Formula  Theory  Remark  Result
10^18.55 cm⁻³ Be-doped BAs from growth at 900 °C and anion share 1  Ours   (r2SCAN)  -  log10 of the holes per cm³ 18.48; supersaturation -0.443 eV
aluminum-doped 4H-SiC with a doping concentration of 10^18.25 cm⁻³, annealed at 1200 °C after growth at 1300 °C, an anion share of 1 and a hydrogen pressure of 10^−1 bar  VASP (PBEsol with hybrid band edges)  hydrogen from H2 or its compound with the anion, whichever gives it the lower chemical potential  log10 of the holes per cm³ 16.06; log10 of the compensating charge per cm³ 13.88; supersaturation -0.299 eV
SnSe, doped with 10^19.45 cm⁻³ Na, grown at 700 °C with anion share 1  HSE (33% exact exchange) defect energies in mass action  -  log10 of the holes per cm³ 19.90; log10 of the compensating charge per cm³ 16.49; log10 of the solubility per cm³ 20.07; supersaturation -0.174 eV
zinc-doped GaAs with a dopant concentration of 10^18.2 cm⁻³, annealed at 475 °C after growth at 640 °C, an anion share of 0.4 and a hydrogen partial pressure of 10^−1 bar  HSE (33% exact exchange) defect energies in mass action  -  log10 of the holes per cm³ 18.14; supersaturation -0.484 eV
GeSi grown at 750 °C with 40% Si and Ga doping of 10^19.6 cm⁻³  VASP (PBEsol)  -  log10 of the holes per cm³ 19.60; acceptor level 0.0192 eV; supersaturation -0.428 eV
10^20.6 cm⁻³ Ta-doped WS$_2$ from growth at 950 °C and anion share 0.8  Ours   (r2SCAN)  -  log10 of the holes per cm³ 20.60; supersaturation -0.0864 eV
Si, doped with 10^19 cm⁻³ Al, grown at 1000 °C  VASP (PBEsol with hybrid band edges)  -  log10 of the holes per cm³ 19.00; acceptor level 0.0327 eV; supersaturation -0.0620 eV
10^17.5 cm⁻³ As-doped ZnTe from growth at 500 °C and anion share 0  Ours   (r2SCAN)  -  log10 of the holes per cm³ 17.42; supersaturation -0.666 eV